Computed values

crystal; case; theory; remark; complexation free energy at 25 °C (reactant complex minus separated reactants) [kJ mol⁻¹]; ΔG(TS) relative to separated reactants (Ga–O formation, Ga–O scission, H transfer, 25 °C) [kJ mol⁻¹]; G(product complex) − G(separated reactants) at 25 °C [kJ mol⁻¹]
aqueous cleavage of the Ga-O bond of Ga(OH)2(H2O)-OZn(OH)(H2O)2 (a cluster model of an oxide of In, Ga, Zn or Sn, such as IGZO or ITO) by acid hydrolysis with H3O⁺; extra explicit H2O: 3, etchant: 1 mol/L, reaction type: hydrolysis; ωB97M-V/C-PCM//B3LYP-D4; "this method missed its lab check; includes the metal's uptake of water; the metal may hold too few waters; forms with a further bridge, which can be much lower, were left out"; -69.9; -11.5; -59.9